GeH₂(OH)-SeGeH₃ in water, starting species, no attack yet on the dash-marked bond by ωB97M-V/SMD//B3LYP-D4 -> Wiberg bond order between the central Ge and the leaving Se 0.98, IAO net charge q(Ge) of the central atom 0.85 e, IAO atomic charge on the departing Se atom -0.39 e, highest occupied molecular orbital (HOMO) energy -8.962 eV, LUMO level (possibly a diffuse orbital) 0.893 eV